BEEF-vdW gives tetragonal Zr$_3$V$_2$Zn (P4/mmm) (remark: not the ground state; doubtful; without LO-TO splitting) an ω$_{max}$(Γ) of 219 1/cm.